{"compound": "diamond cubic Si", "space_group": "Fd-3m", "system": "Tc on a lattice site, charge 0, spin 1/2, about D2d symmetry, nucleus: Si with 4 Si at 2.35 to 2.36 Å, 3.87 Å from the atom with the most spin, mean of 8 alike", "method": "HSE", "remark": "the isotropic part lacks core polarization", "²⁹Si principal hyperfine coupling constant (smallest in magnitude) [MHz]": -2.09, "²⁹Si A-tensor principal component of second-largest magnitude [MHz]": -2.23, "²⁹Si A-tensor eigenvalue of greatest magnitude [MHz]": -3.84}